crystal; space group; theory; surface energy γ [J/m²]; work function Φ [eV]
η-TiNi3; P6_3/mmc, no. 194; r2SCAN, for its lowest face; 2.43; 4.98